Calculated properties

We ran SOGGA on the (11-20) surface of LiYbPb in P-6m2 (9.7 Å film) (remark: doubtful: it includes the strain energy of another functional's geometry) and found that its surface energy σ is 0.8 J/m^2.